crystal  case  functional  remark  result
a-Si$_3$N$_4$ slab terminated by NH$_2$ (4.3 nm⁻²) and NH (4.3 nm⁻²)  reaction EtOH → OEt* + H* (by O-H scission, opening one of the surface's Si-N bonds; EtOH = ethanol), 1.16 nm² cell  rev-vdW-DF2//r²SCAN+rVV10  not checked against measurements; its edge-sharing tetrahedra may be unusually reactive; one patch of a glass that a learned potential made; the slab has a lower form  reaction energy (from the separated reactants to the adsorbed products, with the surface annealed) -0.98 eV
decomposition of the BO adsorbate to B and O adatoms on silicon-terminated NiSi$_2$(111)  -  rev-vdW-DF2  not checked against measurements  reaction energy (each species adsorbed separately) 1.80 eV
a-HfO$_2$ (6.7 OH/nm²)  reaction HfCl4 → HfCl3* + Cl* at a full inhibitor layer of benzenethiol (bound by PhSH + OH* → C6H5S* + H2O; 4.2 per nm²), less one molecule per cell,, 1.19 nm² cell  r²SCAN+rVV10  not checked against measurements; one patch of a glass that a learned potential made  reaction energy (from the separated reactants to the adsorbed products) -0.58 eV
otherwise adsorbate-free GaN(10-10) surface  reaction SiH3* + H* → SiH2* + H2(g) (elimination from an adsorbed fragment; the group's H leaves with the other site's H) at two bonded surface atoms (Ga-H and N-SiH3), 1.32 nm² cell  rev-vdW-DF2//r²SCAN+rVV10  not checked against measurements  reaction energy (to the separated products) 2.09 eV; reaction energy (to the adsorbed products, before desorption) 1.90 eV; desorption energy of the gaseous product 0.19 eV
bare W(110)  reaction Ru(dmpd)2 → Ru(dmpd)* + dmpd* (Ru(dmpd)2 = bis(2,4-dimethylpentadienyl)ruthenium), 1.13 nm² cell  optB88-vdW//r²SCAN+rVV10  not checked against measurements  reaction energy (from the separated reactants to the adsorbed products) -4.71 eV
elementary step CH$_2$NC* + * → CH$_2$* + CN* on Cu(111)  -  r²SCAN+rVV10//rev-vdW-DF2  not checked against measurements  reaction energy (each species adsorbed separately) 0.04 eV
a-SiO$_2$ (4.1 OH/nm²)  reaction [C4H9O3P]H* + Hf(MeCp)2Me(OMe) → [C4H9O3P]Hf(MeCp)2(OMe)* + CH4 (Hf(MeCp)2Me(OMe) = methoxo(methyl)bis(methylcyclopentadienyl)hafnium) at a full inhibitor layer of butylphosphonic acid (bound by BuPO3H2 + OH* → PC4H10O3* + H2O; 3.4 per nm²), 1.45 nm² cell  r²SCAN+rVV10  not checked against measurements; a spectator ligand has slipped on or left its metal; one patch of a glass that a learned potential made; the separated products may be too high; the slab has a lower form  reaction energy (from the separated reactants to the separated products) -1.28 eV
otherwise clean Si(001)-2×1, with its top layer of Ge  reaction AsHC(CH3)3* → AsH* + H* + CH2C(CH3)2(g) (β-hydride elimination; the group's β H atom goes to a surface Ge atom that is three or more bonds from its site) at the two atoms of one dimer (Ge-AsHC(CH3)3 and Ge-H), 2.36 nm² cell  rev-vdW-DF2//r²SCAN+rVV10  not checked against measurements  reaction energy (to the separated products) 0.91 eV
elementary step SiF(ads) + H(ads) → HF(ads) + Si(ads) on Ru(0001)  -  RPBE//rev-vdW-DF2  not checked against measurements  reaction energy (each species adsorbed separately) 2.03 eV
the reaction C2H4* → 2 CH2* on Si-terminated tetragonal WSi2(112)  -  optB88-vdW//rev-vdW-DF2  not checked against measurements; the surface itself rearranges  reaction energy (each species adsorbed separately) 0.13 eV
splitting of chemisorbed CH$_3$N into adsorbed CH$_3$ and a nitrogen adatom on Si-terminated MoSi$_2$(112) with the tetragonal structure  -  r²SCAN+rVV10//rev-vdW-DF2  not checked against measurements; the surface itself rearranges  reaction energy (each species adsorbed separately) -0.84 eV
m-ZrO$_2$(-111) hydroxylated with 4.5 bridging OH nm⁻²  reaction C4H12NSi* + H2O → C4H13NOSi + H* at a full inhibitor layer of bis(dimethylamino)dimethylsilane (bound by SiMe2(NMe2)2 + H* → SiC4H12N* + C2H7N; 2.3 per nm²), 1.33 nm² cell  rev-vdW-DF2//r²SCAN+rVV10  r2SCAN+rVV10 missed its lab check on layers' densities and losses  reaction energy (from the separated reactants to the adsorbed products) 0.12 eV; reaction energy (from the separated reactants to the separated products) 1.02 eV; reaction energy (from the separated reactants to the separated products, with the surface annealed) 0.85 eV; desorption energy of the gaseous product 0.90 eV
the reaction cyclo[CH(SiCl3)CHCHCHCH]* → cyclo[CH(SiCl2)CHCHCHCH]* + Cl* on Ni-terminated δ-Ni2Si(100) (axes b < a < c)  -  optB88-vdW//rev-vdW-DF2  not checked against measurements  reaction energy (each species adsorbed separately) -1.06 eV
the reaction CCH2CHCCCH2CHC* → CCHCH2CCCHCHC* + H* on Ir(111)  -  rev-vdW-DF2  not checked against measurements  reaction energy (each species adsorbed separately) -0.19 eV
SiF$_3$N(CH$_3$)$_2$* -> SiF$_2$N(CH$_3$)$_2$* + F* on PtSi(011) with Si termination, in the b < a < c setting  -  r²SCAN+rVV10//rev-vdW-DF2  not checked against measurements  reaction energy (each species adsorbed separately) -1.25 eV
conversion of Rh(CH3CH(CH2)CH3)Cl2 + H to RhCl2 + CH3CH(CH3)CH3 (all species adsorbed) on the Al/Rh termination of RhAl(110)  -  rev-vdW-DF2  this method puts whole depositions too far uphill  reaction energy (each species adsorbed separately) -0.55 eV
the reaction TaNI4* + H* → TaNI3* + HI* on N-terminated ε-TaN(10-11)  -  optB88-vdW//rev-vdW-DF2  this method puts whole depositions too far uphill  reaction energy (each species adsorbed separately) 1.35 eV
dissociation of adsorbed CHOH into HCO* and H* on Si-terminated C54 TiSi$_2$(111)  -  rev-vdW-DF2  not checked against measurements  reaction energy (each species adsorbed separately) -0.80 eV
Cl-covered Re(0001) (3.8 Cl atoms per nm² on the terrace)  etch step *ReCl4 + *Cl → ReCl5(g) (the Re is an adatom, and takes Cl from the terrace), 1.05 nm² cell  RPBE//r²SCAN+rVV10  not checked against measurements; the open-shell product is less sure  reaction energy (to the separated products) 2.91 eV; desorption energy of the gaseous product 2.74 eV
the reaction Mo(cyclo[CCHCHCHCH])(CO)2(NO)* → Mo(CO)2(NO)* + cyclo[CCHCHCHCH]* on Mo(321)  -  rev-vdW-DF2  this method puts whole depositions too far uphill  reaction energy (each species adsorbed separately) -0.48 eV
the reaction CHOH* → HCO* + H* on Al-terminated γ-TiAl(110)  -  RPBE//rev-vdW-DF2  not checked against measurements  reaction energy (each species adsorbed separately) -1.03 eV
reaction 2 NH* → NH2* + N* on Mo/N-terminated β-Mo2N(001)  -  rev-vdW-DF2  not checked against measurements  reaction energy (each species adsorbed separately) 0.21 eV
the reaction Rh(EtCp)(chd)* + O* → Rh(EtCp)* + cyclo[CH(O)CHCH2CH2CHCH]* on Rh(211)  chd: 1,3-cyclohexadiene  r²SCAN+rVV10//rev-vdW-DF2  this method puts whole depositions too far uphill; the slab's lower magnetic state isn't used  reaction energy (each species adsorbed separately) -0.46 eV
reaction Al(iPr-amd)* → Al* + iPr-amd* on Co(0001)  iPr-amd: N,N'-diisopropylacetamidinate  r²SCAN+rVV10//rev-vdW-DF2  this method puts whole depositions too far uphill  reaction energy (each species adsorbed separately) 1.16 eV